At the rev-vdW-DF2 level, the band of the Zr-Cl stretch of Cl bonded to Zr (one mode per cell) at the reacting site after the step Hf-O-H* + ZrCl4 → Hf-O-ZrCl3* + HCl (earlier: HfCl4 binds at O-H and loses Cl as HCl, then H2O replaces the grafted group's Cl with OH, releasing HCl (three times)) on hydroxylated (101) face of α-cristobalite SiO2 with 4.9 OH nm⁻² present as single silanols (lateral cell size 1.6 nm²) (remark: not checked against measurements; the product may have lower forms; less sure, as it couples to atoms that were held) shows an infrared band strength per cell for out-of-plane polarisation of 0.1 km/mol.
At the r2SCAN+rVV10 level, the band of the antisymmetric Ge-H stretch of GeH3 bonded to Si (4 modes per cell) at the reacting site after the step Ge2H6(g) → GeH3* + GeH3* (at two neighbouring top atoms (bare Si and bare Si)) on otherwise H-passivated (111) surface of Si (lateral cell size 1.2 nm²) (remark: not checked against measurements; the product may have lower forms) shows an infrared band strength per cell for out-of-plane polarisation of 1.6 km/mol.
At the r2SCAN+rVV10 level, the band of the C-H stretch of CH bonded to two C and Rh (the higher in wavenumber of 2 such; 4 modes per cell) at the reacting site after the step RuCp2 → Ru(C5H5)* + C5H5* on clean (111) surface of rhodium (lateral cell size 1.0 nm²) (remark: not checked against measurements; the product may have lower forms) shows an infrared band strength per cell for out-of-plane polarisation of 2.3 km/mol.
According to rev-vdW-DF2, the band of the wag of NH2 bonded to Al (mixed with the torsion of NH2 bonded to Al; the 3rd highest in wavenumber of 4 such; 3 modes per cell) on AlN(0001) surface with 75% of the surface Al sites terminated by NH2 and 25% by NH3 (lateral cell size 1.0 nm²) (remark: not checked against measurements; the slab has an unscreened polarization field) has an infrared band strength per cell for out-of-plane polarisation of 2.1 km/mol.
At the PBEsol level, the band of the C-C stretch of CH3 bonded to C (2 modes per cell) at the reacting site before the step ZnEt* → Zn* + Et* (earlier: ZnEt2 dissociates at its bond to Et) on clean (0001) surface of ruthenium (lateral cell size 1.0 nm²) (remark: not checked against measurements) shows an infrared band strength per cell for out-of-plane polarisation of 1.9 km/mol.
At the rev-vdW-DF2 level, the band of the bend of SiH bonded to three C (6 modes per cell) beside the reacting site before the step SiH4(g) → SiH3* + H* (at two bonded surface atoms (bare Si and bare C)) on otherwise H-covered 4H-SiC(11-20) (1.1 nm² cell) (remark: not checked against measurements; less sure, as it couples to atoms that were held) shows an infrared band strength per cell for out-of-plane polarisation of 15 km/mol.
According to r2SCAN+rVV10, the band of the skeletal bend at Mo bonded to four F and three O (mixed with the Mo-F stretch of F bonded to Hf and Mo; skeletal bend at Hf bonded to two F and six O; one mode per cell) at the reacting site after the step O-MoF5* + H2O → O-MoF4(OH)* + HF (earlier: MoF6 binds at O-H and loses F as HF) on hydroxylated m-HfO2(-111) with 2.3 terminal and 2.3 bridging OH groups per nm² (lateral cell size 1.3 nm²) (remark: not checked against measurements; other bonds also changed, which the equation doesn't show; the product may have lower forms; less sure, as it couples to atoms that were held) has an infrared band strength per cell for out-of-plane polarisation of 1.2 km/mol.
At the PBEsol level, the band of the N-H stretch of hydrogen-bonded NH2 bonded to Si (one mode per cell) at the reacting site after the step N-HfCl2(NH2)* + NH3 → N-HfCl(NH2)2* + HCl (earlier: HfCl4 binds at N-H and loses Cl as HCl, then NH3 replaces the grafted group's Cl with NH2, releasing HCl) on β-Si3N4(0001) with 6.0 NH2 and 6.0 NH per nm² (1.5 nm² cell) (remark: not checked against measurements; the product may have lower forms; rough, from few k-points) shows an in-plane infrared intensity I_x + I_y per cell of 1500 km/mol.